Calculated properties

[r²SCAN+rVV10//rev-vdW-DF2] elementary step Ir(CH2CHCH2)2* + * → Ir(CH2CHCH2)(CH2CHCH)* + H* on Ir(111) (remark: the same calculation in rev-vdW-DF2 missed its lab check): energy barrier for the surface reaction from the adsorbed initial state = 0.34 eV
[HSE06 on r²SCAN geometries] low-density a-InGaZnO4 (ρ = 5.53 g/cm³), Zn atom (bonded to 4 O; 2.57 Å from the defect) at an O vacancy with one H 2.6 Å away (charge -1; as H on metal; the missing O was bonded to 2 In and 1 Zn; the metals nearest to the vacant site are In at 1.5 Å, In at 1.9 Å, Zn at 3.3 Å, Zn at 3.4 Å and Zn at 3.5 Å) (remark: such values missed their lab check; a learned potential made the glass; the structure isn't a minimum in HSE06; metals trap two of the electrons, and in HSE06 such forms are almost never as stable as charge +1): ⁶⁷Zn quadrupolar coupling constant C_Q = 25.7 MHz
[DFT-LDA] ZrO2 in the tetragonal P42/nmc phase with 12.5% cerium substitution on the cation sublattice, clamped to the polar phase's (001) plane at -2% biaxial strain, in its own lowest orientation, one quasi-random Zr28Ce4O64 cell (remark: the same calculation in r2SCAN+rVV10 missed its lab check): relative energy with respect to the ferroelectric Pca2_1 film = -34.0 meV per formula unit
[binary-encounter-Bethe (BEB) theory on G0W0 levels//ωB97X-D3(BJ)] gaseous SeH(NiPr2), name: (diisopropylamido)hydridoselenium (remark: not checked against measurements): total ionisation cross section σ_ion for 70 eV electrons = 25.1 Å², total ionisation cross section σ_ion for 100 eV electrons = 24.1 Å², total ionisation cross section σ_ion for 200 eV electrons = 18.7 Å², total ionisation cross section σ_ion for 500 eV electrons = 10.8 Å², total ionisation cross section σ_ion for 1000 eV electrons = 6.49 Å²